compound & case & functional & remark & result \\
\hline
polar orthorhombic (Pca21) Hf0.5Zr0.5O2 with La on 6.25% of the cation sites, Ga on 6.25% of the cation sites and compensating vacancies on 3.12% of the O sites & stress-free, one quasi-random Hf14Zr14La2Ga2O62 cell, lowest unconstrained path found for polarization reversal in 32 formula units & r²SCAN+rVV10 & - & V/N$_{cation}$ at the transition state 34.07 Å3; calculated bandgap (at the transition state) 4.05 eV \\
clean Ru(0001) & reaction RuO4 → RuO3* + O* at a full inhibitor layer of benzotriazole (bound by benzotriazole → C6H5N3*; 1.9 per nm²), cell footprint 1.57 nm² & rev-vdW-DF2//r²SCAN+rVV10 & not checked against measurements & ΔE$_{r}$ for forming the adsorbed products from the non-interacting reactants -4.22 eV \\
amorphous Ga-Zn oxide (Ga:Zn = 2:1) & Ga atom (bonded to 4 O; 2.20 Å from the defect) at interstitial H (charge +1; as a hydroxyl; nearest metals Ga at 2.2 Å, Ga at 2.3 Å, Ga at 2.6 Å, Ga at 2.8 Å and Ga at 3.4 Å) & HSE06 on r²SCAN geometries & such values missed their lab check; a learned potential made the glass & ⁷¹Ga C_Q -16.8 MHz \\
gas-phase reaction WMe5 → WMe4 + Me & - & r²SCAN-D4//PBE0-D3(BJ) & - & enthalpy of bond dissociation at 298 K 155.1 kJ/mol \\